Calculated properties

We ran r²SCAN+rVV10 on amorphous Si0.58Al0.42O1.131N0.44 (remark: a learned potential made the glass) and found that its phonon heat capacity C_v(100 K) in the harmonic approximation is 0.219 J/(g K), its phonon heat capacity C_v(150 K) in the harmonic approximation is 0.380 J/(g K), its phonon heat capacity C_v(200 K) in the harmonic approximation is 0.522 J/(g K), its phonon heat capacity C_v(250 K) in the harmonic approximation is 0.642 J/(g K), its phonon heat capacity C_v(300 K) in the harmonic approximation is 0.742 J/(g K) and its phonon heat capacity C_v(400 K) in the harmonic approximation is 0.889 J/(g K).
When amorphous Hf90La5Ta5 oxide is calculated with r²SCAN+rVV10 (remark: a learned potential made the glass), the phonon heat capacity C_v(500 K) in the harmonic approximation is 0.321 J/(g K) and the phonon heat capacity C_v(600 K) in the harmonic approximation is 0.331 J/(g K).